Simulation summary

Crystal & Symmetry & Theory & Result \\
\hline
K₂Li(SCN)₃ & Pna2₁, No. 33 & r²SCAN & elastic tensor component C44 6.2 GPa; elastic tensor component C55 7.4 GPa; elastic tensor component C66 10.4 GPa \\
LaYSn6 & P4/mmm & r²SCAN & Sn 5s PDOS per atom integrated over occupied states 1.5; occupied Sn 5s band center relative to the Fermi level -7.12 eV; Sn 5p PDOS per atom integrated over occupied states 2.5; occupied Sn 5p band center relative to the Fermi level -3.04 eV \\
La₂RhSi₂ & C2/m, No. 12 & r²SCAN & CIELAB lightness 73; CIE 1976 a* coordinate 5; yellowness (b*) 0.00; C*_ab 5 \\
La2FeSnO6 & R-3 & r2SCAN+U & electron effective mass in the ab plane 0.87 m_0; electron effective mass m_e* along the c direction 0.55 m_0 \\
UPd₂Si₂ & I4/mmm, No. 139 & r²SCAN & ρλ product along the least favorable axis 19.2 ×10⁻¹⁶ Ω m² \\
Mg2RhAg & P4/mmm & r²SCAN & Rh 4d PDOS per atom integrated over occupied states 8.9; occupied Rh 4d band center relative to the Fermi level -2.05 eV; Ag 4d PDOS per atom integrated over occupied states 9.9; occupied Ag 4d band center relative to the Fermi level -5.39 eV \\
Hf₃Ti₂In & Cmmm, No. 65 & r²SCAN & Bader partial charge averaged over Hf sites 0.19 e; Bader partial charge averaged over Ti sites 0.44 e; Bader partial charge averaged over In sites -1.46 e \\
Na2OsBr6 & P21/c & r2SCAN+rVV10 & largest on-site spin moment (sphere-integrated) 1.24 Bohr magnetons; energy of the most stable non-altermagnetic spin configuration with respect to the most stable altermagnetic one -4.1 meV per magnetic atom \\
Cr₃Mn₅ & Cmmm, No. 65 & r²SCAN & plasma frequency ω_p 4.60 eV; square root of the mean-square Fermi velocity 4.79 ×10⁵ m/s; resistivity–mean free path product (ρλ) 12.5 ×10⁻¹⁶ Ω m²; plasma frequency along the direction where it is lowest 4.49 eV; highest plasma frequency ω_p in any direction 4.72 eV; resistivity scaling figure of merit ρλ for the best axis 12.3 ×10⁻¹⁶ Ω m² \\
Ca₄Au₅Ge₂ & P2/m, No. 10 & r²SCAN & Bader partial charge averaged over Ca sites 1.43 e; Bader partial charge averaged over Au sites -0.87 e; Bader partial charge averaged over Ge sites -0.68 e \\
Sr₂FePtO₆ & C2/m, No. 12 & r2SCAN+U & magnetic moment 0.10 μ_B/atom \\
La₄PtIn & F-43m, No. 216 & r²SCAN & cell volume per atom 31.3 Å^3/atom \\